[HSE06 on r2SCAN geometries] low-density a-InGaZnO₄ (ρ = 4.75 g/cm³), O atom (bonded to 2 In and 1 Ga; 3.44 Å from the defect) at an O vacancy holding two H (charge +2; as one H on metal and a hydroxyl; the missing O was bonded to 2 In and 1 Zn; nearest metals In at 2.0 Å, Zn at 2.5 Å, Zn at 2.8 Å, Zn at 3.7 Å and Ga at 4.0 Å) (remark: such values missed their lab check; a learned potential made the glass; includes a lasting rearrangement of the glass): electric quadrupole coupling constant C_Q of the O-17 nucleus = 6.28 MHz